optB88-vdW run on Ca2ZnSn in P4/mmm, neutral Ca on the Sn site, 32-atom cell, from the pure elements (remark: doubtful: it includes the strain energy of another functional's geometry) finished: formation energy = 1.67 eV
r²SCAN+rVV10 run on Sc3Pd2Ni in P4/mmm, neutral O interstitial, 24-atom cell, from the pure elements finished: formation energy = -3.35 eV
hybrid DFT (HSE06) run on In2GaAlP4 in Pm, neutral In vacancy (site 2 of 4), 32-atom cell, from the pure elements (remark: doubtful: it includes the strain energy of another functional's geometry) finished: formation energy = 4.98 eV
DFT (r2SCAN) run on MgNi in P6_3/mmc, neutral Ni vacancy, 36-atom cell, Ni-rich finished: formation energy = 1.11 eV
PET-OMAD-S+D3(BJ) (machine-learned potential) run on SnGe2Si3N8 in R-3m, neutral Ge on the Si site, 28-atom cell, from the pure elements finished: formation energy = 2.55 eV
hybrid DFT (HSE06) run on MoCu5 in R-3c, neutral Cu vacancy (next to 9 Cu and 3 Mo), 36-atom cell, Cu-rich (remark: doubtful: it includes the strain energy of another functional's geometry) finished: formation energy = 1.50 eV
HSE06+D3(BJ) run on TlAu3O6 in C2/m, neutral native Tl interstitial, 30-atom cell, from the pure elements (remark: doubtful: it includes the strain energy of another functional's geometry) finished: formation energy = 2.66 eV
WC run on V4C3 in Cmmm, neutral V vacancy (5-fold site), 28-atom cell, V-rich (remark: doubtful: it includes the strain energy of another functional's geometry) finished: formation energy = 5.20 eV